According to r2SCAN+rVV10, a single Si atom adsorbed on clean GaAs(110) has a minimum adatom–As distance at the TS of the lowest-barrier hop of 2.51 Å, a saddle-point height over the outermost atom of the clean surface, lowest-energy hopping path of 1.24 Å, a Bader charge at the transition state of the lowest-barrier hop of 0.21 e and a magnitude of the Hirshfeld atomic spin population N↑ − N↓ of the adatom at the easiest hop's saddle point of 0.04 μ_B.